compound  system  theory  remark  result
N_O in a-In2O3  at an O position whose bonds to In were 2.15, 2.17, 2.20 and 2.33 Å long before the defect was created  HISS  a learned potential made the glass; not checked against measurements, and a related check on crystals missed; one site in one model  trap depth E_c − E_t (+1/-1) 1.03 eV; trap level E_t − E_v (+1/-1) 1.81 eV
gas-phase dissociation GaMe(dmae)⁺ → Ga(dmae) + CH3⁺  dmae: 2-dimethylaminoethoxo  ωB97M-V//ωB97X-D3(BJ)  not checked against measurements  reaction energy for dissociation at 0 K 5.68 eV
amorphous Al2O3 with 7.2×10¹⁴ OH/cm²  reaction [C6H6N]* + Ru(tmm)(CO)3 → [C6H6N]Ru(tmm)(CO)2* + CO (Ru(tmm)(CO)3 = tricarbonyl(trimethylenemethane)ruthenium) at a full inhibitor layer of aniline (bound by aniline + OH* → C6H6N* + H2O; 4.5 per nm²), less one molecule per cell,, 1.11 nm² surface unit cell, gas-phase pressure of 10 Pa  transition-state theory on HSE06-D3(BJ)//r²SCAN+rVV10  not checked against measurements; an unconfirmed saddle; one patch of a glass that a learned potential made; the slab has a lower form; with estimated vibrations  base-10 logarithm of the per-site net rate in s⁻¹ at 150 °C, assuming no competing reactions -16.8; base-10 logarithm of the per-site net rate in s⁻¹ at 250 °C, assuming no competing reactions -13.9; base-10 logarithm of the per-site net rate in s⁻¹ at 350 °C, assuming no competing reactions -11.9
baddeleyite-type HfO2  Pd-for-Hf substitution, total spin moment of 1 μB in the -3 charge state and 0 μB in the -4 charge state  HISS  it has rearranged away from the named sites; a lower electronic state was found; one vibration describes it poorly; the host also self-traps holes; such barriers missed their lab check, and real ones can be far lower  non-radiative hole-capture barrier by Marcus theory, starting from charge state -4 1.63 eV